Q: What does HSE06//r²SCAN+rVV10 give for the removal of one surface atom as SiF4(g) on siloxane-bridged (0001) surface of α-quartz SiO2, initially bare, after substitution of 2 F for each of 2.8 O atoms per nm² (1.44 nm² surface cell) (remark: not checked against measurements; an upper bound)?
A: The ΔE_removal at the most favorable site found, with any ligands drawn from the surface is 6.51 eV.

Q: What does r2SCAN give for gallium nitride [#216] (pure shear stress on the (111) plane in the [11-2] direction)?
A: The relative change in shear-plane spacing at 42% shear strain is -2.4 %, the relative change in shear-plane spacing at 45.5% shear strain is -2.6 %, the relative change in shear-plane spacing at 49% shear strain is -2.8 % and the relative change in shear-plane spacing at 52.5% shear strain is -3.1 %.

Task: estimate the r2SCAN result for an O atom (bonded to 4 In; 3.46 Å from the defect) at an O vacancy holding one H (charge -1; as H on metal; the missing O was bonded to 2 In and 2 Ga; nearest metals In at 1.8 Å, Ga at 2.0 Å, In at 2.1 Å, Ga at 2.5 Å and Ga at 3.7 Å) in amorphous oxide of In and Ga in the atomic ratio 1:2 (remark: such values missed their lab check; a learned potential made the glass; metals trap two of the electrons, and in HSE06 such forms are almost never as stable as charge +1).
Answer: electric quadrupole coupling constant C_Q of the O-17 nucleus -3.30 MHz and EFG tensor asymmetry 0.31

Task: estimate the optB88-vdW//rev-vdW-DF2 result for H transfer from adsorbed N2H4 to adsorbed acac, giving Hacac* + NH2NH*, on Ir(100) (Hacac: acetylacetone (enol), acac: acetylacetonate) (remark: the same calculation in rev-vdW-DF2 missed its lab check; the barrier may be too low, as DFT didn't follow the whole path).
Answer: activation energy relative to the separately adsorbed reactants 0.74 eV

Task: estimate the RPBE result for niobium cluster containing 6 atoms, supported on titanium(0001) (putative global minimum, unreacted with the surface) (remark: the same calculation in r2SCAN+rVV10 missed its lab check; the slab's magnetism may be an artefact).
Answer: binding energy per atom relative to isolated adatoms (positive = bound) 0.84 eV, single-atom removal energy, referenced to an isolated adatom on the surface 1.08 eV, formation energy per atom relative to the bulk metal 0.58 eV, average energy per atom needed to remove all atoms of the cluster from the surface to vacuum as free atoms 5.80 eV, energy to split into supported clusters of 4 and 2 atoms 0.96 eV and energy to split into supported clusters of 3 and 3 atoms 0.76 eV

Q: What does HSE06 on r²SCAN+rVV10 geometries give for polar orthorhombic (Pca21) ZrO2 with Ba on 3.12% of the cation sites and Nb on 6.25% of the cation sites (stress-free, one quasi-random Zr29Nb2BaO64 cell, lowest unconstrained path found for polarization reversal in 32 formula units)?
A: The calculated band gap E_g (at the transition state) is 4.80 eV.

Task: estimate the DD-r²SCAN result for Cl_C in 3C-silicon carbide (net magnetization 1 μB (q = +2), 0 μB (q = +1)).
Answer: ε(+1/+2) − E_v 1.99 eV and E_c − ε(+1/+2) 0.61 eV

Task: estimate the harmonic transition-state theory on rev-vdW-DF2 result for the step in which adsorbed W(C2H5)Cl4 and adsorbed H react to give adsorbed WCl4 and adsorbed C2H6 on W(110) (remark: this method missed its lab check on barriers; only an estimate, as no saddle converged).
Answer: log10(k_f/s⁻¹) at 200 °C, per site at unit coverages -2.2, log10(k_f/s⁻¹) at 300 °C, per site at unit coverages 0.5, log10(k_f/s⁻¹) at 400 °C, per site at unit coverages 2.4 and log10 of the backward rate constant in site⁻¹ s⁻¹ at 300 °C and unit coverages 0.3

Q: What does r²SCAN+rVV10//rev-vdW-DF2 give for bulk solid Au(PCl3)Cl (molecular crystal, SG P21/c, 4 f.u./primitive cell) (remark: the same calculation in rev-vdW-DF2 missed its lab check on differences between like compounds; melting and decomposition are ignored)?
A: The log10(p_vap/Pa) at 25 °C is -3.4, the log10(p_vap/Pa) at 75 °C is -0.8, the log10(p_vap/Pa) at 125 °C is 1.1, the log10(p_vap/Pa) at 175 °C is 2.6 and the T_sub at a vapor pressure of 1 Torr is 431 K.

Task: estimate the HSE06 on r²SCAN+rVV10 geometries result for wz-Zn0.67Mg0.33O alloyed with Se at an anion fraction of 8.33% (0 GPa, one Zn32Mg16O44Se4 quasirandom supercell, spatially uniform +P to −P switching through P6_3/mmc) (remark: not checked against measurements).
Answer: polarization reversal barrier 125.6 meV per formula unit

Task: estimate the ωB97M-V//r²SCAN+rVV10 result for the etch step CH3F(g) → CH3 (on 1 S) + F (on 1 Zn) (CH3F breaking its C-F bond) on clean zincblende ZnS(110) (1.22 nm² surface cell) (remark: not checked against measurements).
Answer: energy of adsorption before the reaction step (negative if bound) -0.48 eV and energy change from the separated reactants to the product -0.32 eV

Task: estimate the HSE06 result for near-interface H interstitial in the o-HfO2(100)/a-SiO2 stack (distance to interface 2 = 2.8 Å, in a-SiO2, CN(O) = 1 at q = +1, CN(Hf) = 1 and CN(Si) = 1 at q = -1) (remark: one site in one model; its depth differs with its charge; this method missed its lab check).
Answer: trap energy above the o-HfO2 valence band maximum, +1/-1 transition 4.33 eV, ε(+1/-1) below the CBM of orthorhombic HfO2 1.70 eV, (+1/-1) charge transition level above the a-SiO2 VBM 4.79 eV and (+1/-1) charge transition level below the CBM of amorphous SiO2 2.68 eV